DFT results

We ran PET-MAD-S 1.6 (machine-learned potential) on MgLaY(100) (space group I4mm) (t_film = 3.7 Å) and found that its surface energy γ is 0.9 J/m2.

We ran r2SCAN on a (112̄0)-oriented surface of barium hexafluorotitanate (BaTiF₆) (space group R3̄m) (t_film = 11.1 Å) and found that its surface energy γ is 0.3 J/m2.

We ran TPSS on RbK₂Cl₃(010) (space group Immm) (t_film = 12.7 Å) (remark: doubtful: it includes the strain energy of another functional's geometry) and found that its surface energy γ is 0.1 J/m2.

We ran HSE06 on La₃Co(001) (space group Pnma) (t_film = 9.7 Å) (remark: doubtful: it includes the strain energy of another functional's geometry) and found that its surface energy γ is 0.9 J/m2.

When the (101) surface of V5W4Ru (space group P4/mmm) (8.9 Å film) is calculated with AM05 (remark: doubtful: it includes the strain energy of another functional's geometry), the surface energy γ is 3.9 J/m2.

We ran PET-OMat-S (machine-learned potential) on AgCu₃In(001) (space group P1̄) (t_film = 6.1 Å) and found that its surface energy γ is 0.8 J/m2.

When Ti₃TaIn₂C₂(112̄0) (space group P3m1) (t_film = 6.2 Å) is calculated with r2SCAN+SOC (remark: doubtful: it includes the strain energy of another functional's geometry), the surface energy γ is 2.3 J/m2.

We ran r2SCAN on CrRu₃(001) (space group Pmmn) (t_film = 4.6 Å) and found that its surface energy γ is 2.8 J/m2.

We ran HSE06 on Au₅Ag₂In₃(001) (space group C2/c) (t_film = 7.7 Å) (remark: doubtful: it includes the strain energy of another functional's geometry) and found that its surface energy γ is 0.7 J/m2.

We ran LDA on the (10-10) surface of Ca3NiIn3Ge2 (space group P-62m) (18.9 Å film) (remark: doubtful: it includes the strain energy of another functional's geometry) and found that its surface energy γ is 1.1 J/m2.

When HfSnS₃Se(110) (space group Imm2) (t_film = 5.2 Å) is calculated with PBEsol, the surface energy γ is 0.4 J/m2.

When Rh₂NiAl₃(110) (space group P4/mmm) (t_film = 8.4 Å) is calculated with r2SCAN, the surface energy γ is 1.8 J/m2.

When Sc₃Se₂S(001) (space group Immm) (t_film = 17.1 Å) is calculated with HSE06 (remark: doubtful: it includes the strain energy of another functional's geometry), the surface energy γ is 0.7 J/m2.

We ran r2SCAN on Ti₂Ni(001) (space group I4/mmm) (t_film = 14.4 Å) and found that its surface energy γ is 2.3 J/m2.

We ran HSE12 on the (10-10) surface of YGa3Al2 (space group P-3m1) (15.7 Å film) (remark: doubtful: it includes the strain energy of another functional's geometry) and found that its surface energy γ is 1.0 J/m2.

When the (001) surface of lacunar spinel V4GeSe8 (space group F-43m) (5.0 Å film) is calculated with r2SCAN (remark: doubtful: it includes the strain energy of another functional's geometry), the surface energy γ is 0.2 J/m2.

We ran r2SCAN on V₄MnAl(110) (space group P4/mmm) (t_film = 6.3 Å) (remark: doubtful) and found that its surface energy γ is 2.1 J/m2.

We ran MACE-MPA-0 (machine-learned potential) on MgCrO₃(0001) (space group R3̄) (t_film = 9.1 Å) and found that its surface energy γ is 0.9 J/m2.

When a (001)-oriented surface of yttrium disulfide (YS₂) (space group P2₁/c) (t_film = 7.7 Å) is calculated with TM (remark: doubtful: it includes the strain energy of another functional's geometry), the surface energy γ is 0.8 J/m2.

We ran vdW-DF-cx on the (10-10) surface of Hf3C2N (space group P-3m1) (5.6 Å film) (remark: doubtful: it includes the strain energy of another functional's geometry) and found that its surface energy γ is 4.3 J/m2.

When Fe₃As(111) (space group Pm3̄m) (t_film = 6.2 Å) is calculated with MS-B86bl (remark: doubtful: it includes the strain energy of another functional's geometry), the surface energy γ is 1.3 J/m2.

When Ir₃Rh(100) (space group I4/mmm) (t_film = 7.6 Å) is calculated with r2SCAN+rVV10, the surface energy γ is 3.6 J/m2.

When HfRh₂Al₅(100) (space group I4/mmm) (t_film = 10.1 Å) is calculated with r2SCAN+SOC (remark: doubtful: it includes the strain energy of another functional's geometry), the surface energy γ is 2.0 J/m2.

We ran GAM on MgSc₂N(112̄0) (space group P6₃/mmc) (t_film = 8.0 Å) (remark: doubtful: it includes the strain energy of another functional's geometry) and found that its surface energy γ is 1.5 J/m2.

When FePtCu(100) (space group Imm2) (t_film = 4.0 Å) is calculated with HSE06 (remark: doubtful: it includes the strain energy of another functional's geometry), the surface energy γ is 1.8 J/m2.

We ran r2SCAN on La₂H₅(110) (space group I4₁/amd) (t_film = 9.7 Å) (remark: doubtful: it includes the strain energy of another functional's geometry) and found that its surface energy γ is 0.9 J/m2.

When ordered BeHg₀.₅Zn₀.₅Te₂(112̄0) (space group P3m1) (t_film = 6.3 Å) is calculated with r2SCAN+SOC (remark: doubtful: it includes the strain energy of another functional's geometry), the surface energy γ is 0.2 J/m2.

We ran PET-OMat-S (machine-learned potential) on Ca₄AlSn₃(101) (space group I4/mcm) (t_film = 5.3 Å) and found that its surface energy γ is 0.6 J/m2.

When Pt₈In(100) (space group I4/mmm) (t_film = 8.4 Å) is calculated with HSE12s (remark: doubtful: it includes the strain energy of another functional's geometry), the surface energy γ is 2.1 J/m2.

We ran LDA on the (100) surface of KPdH (space group Cmcm) (10.9 Å film) (remark: doubtful: it includes the strain energy of another functional's geometry) and found that its surface energy γ is 0.3 J/m2.

We ran PBEsol on ordered AlP₀.₄As₀.₄Sb₀.₂(010) (space group Cm) (t_film = 4.0 Å) and found that its surface energy γ is 0.7 J/m2.

When the (010) surface of Ba2Ag2Sn (space group C2/c) (9.4 Å film) is calculated with PET-MAD-S 1.6 (machine-learned potential), the surface energy γ is 0.7 J/m2.